CsGaNH [No. 156] / r2SCAN / min. optical phonon freq. at Γ (imag. as negative) 71.43 cm^-1 / direction-averaged optical dielectric constant 5.210 / polarization-averaged long-wavelength refractive index 2.283 / birefringence Δn (ne − no) 0.016
NbNiGe [No. 216] / PBEsol / min. optical phonon freq. at Γ (imag. as negative) 212.4 cm^-1
rock-salt InAs [No. 225], -2% biaxial strain in the (001) plane / r2SCAN / min. optical phonon freq. at Γ (imag. as negative) 90.33 cm^-1
α-AgGaO2 [No. 166], +4.5% shear strain between [11-20] and [0001] / r2SCAN / min. optical phonon freq. at Γ (imag. as negative) 79.13 cm^-1
YScGa2N4 [No. 99] / PBEsol / min. optical phonon freq. at Γ (imag. as negative) -222.3 cm^-1
SrRu2GeAs [No. 107] / HISS / min. optical phonon freq. at Γ (imag. as negative) 119.6 cm^-1
LiYSSe [No. 160] / PBEsol / min. optical phonon freq. at Γ (imag. as negative) 136.5 cm^-1 / direction-averaged optical dielectric constant 6.717 / polarization-averaged long-wavelength refractive index 2.592 / birefringence Δn (ne − no) -0.247
SiGe [No. 156] / PBEsol / min. optical phonon freq. at Γ (imag. as negative) 61.02 cm^-1
ZrCuIn2 [No. 123] / MACE-MPA-0 (machine-learned potential) / min. optical phonon freq. at Γ (imag. as negative) 41.79 cm^-1
SrPdRuGe2 [No. 119] / PBEsol / min. optical phonon freq. at Γ (imag. as negative) 122.7 cm^-1 / ab-plane electron-phonon resistivity at 300 K 21.37 μΩ cm / phonon-limited resistivity along the c axis at 300 K 12.83 μΩ cm / electron-phonon coupling constant λ 0.219 / 300 K electron mean free path 11.88 nm
CuCd2AlS4 [No. 82] / rev-vdW-DF2 (remark: doubtful: the result may have an error that comes from the set-up or the analysis) / min. optical phonon freq. at Γ (imag. as negative) 42.92 cm^-1
Hf3TiPd2 [No. 99], -2.4% biaxial strain in the (001) plane / MACE-MPA-0 (machine-learned potential) / min. optical phonon freq. at Γ (imag. as negative) 58.93 cm^-1
alpha-PbO2-type GeO2 [No. 60], +3.6% shear strain between [001] and [010] / HSE06 / min. optical phonon freq. at Γ (imag. as negative) 189.8 cm^-1
Hf6NiGe2 [No. 189] / PBEsol / min. optical phonon freq. at Γ (imag. as negative) 98.75 cm^-1
LuZrPd2Sb2 [P-3m1] / PBEsol / min. optical phonon freq. at Γ (imag. as negative) -43.31 cm^-1
ZnGeO3 [No. 148], on the lattice of ZnSnO3 / PBEsol / min. optical phonon freq. at Γ (imag. as negative) 47.38 cm^-1